## tetragonal Sc$_{4}$In$_{3}$N$_{7}$ (I4/mmm, No. 139), I4/mmm site ordering, fraction of unlike pairs = 57%
PET-OMat-S+D3(BJ) (machine-learned potential) results
formation energy from the elements: -1.12 eV/atom

## orthorhombic CuH$_{2}$OCl (Pmma, No. 51)
r²SCAN results
formation energy from the elements: -0.75 eV/atom

## trigonal CsCdBiBr$_{6}$ (P$\bar{3}$1c, No. 163)
GGA-PBEsol results
formation energy from the elements: -1.17 eV/atom

## tetragonal Co$_{2}$HfGe$_{2}$ (I4/mmm, No. 139)
MS0 results
formation energy from the elements: -0.49 eV/atom

## rhombohedral ZrTiV$_{3}$Ni (R3m, No. 160)
GGA-PBEsol results
formation energy from the elements: -0.14 eV/atom

## tetragonal Y2SiCrO8 (I-4)
r²SCAN results
formation energy from the elements: -3.02 eV/atom

## orthorhombic PdTe$_{5}$ (Cmmm, No. 65)
HSE results
remark: doubtful: it includes the strain energy of another functional's geometry
formation energy from the elements: -0.15 eV/atom

## orthorhombic ScAgSnS$_{4}$ (Imma, No. 74)
AM05 results
remark: doubtful: it includes the strain energy of another functional's geometry
formation energy from the elements: -0.93 eV/atom

## KCuSe (P4/nmm)
MACE-MPA-0 (machine-learned potential) results
formation energy from the elements: -0.61 eV/atom

## rhombohedral MnCrF$_{6}$ (R$\bar{3}$, No. 148)
r2SCAN-L results
remark: doubtful: it includes the strain energy of another functional's geometry
formation energy from the elements: -2.71 eV/atom

## tetragonal CaMoSe4 (I41/a)
HSE results
formation energy from the elements: -0.73 eV/atom

## V4Mo3Ru (P4/mmm)
LAK results
remark: doubtful: it includes the strain energy of another functional's geometry
formation energy from the elements: -0.20 eV/atom